Simulation summary

| formula | system | theory | remark | quadrupole coupling C_Q of ¹⁷O [MHz] |
|---|---|---|---|---|
| amorphous InGaZnO4 (a-InGaZnO4) | O atom (bonded to 3 In and 1 Ga at 2.01 to 2.44 Å), defect-free, melt-quenched sample 5 | HSE06 on r²SCAN geometries | such values missed their lab check; a learned potential made the glass | 1.96 |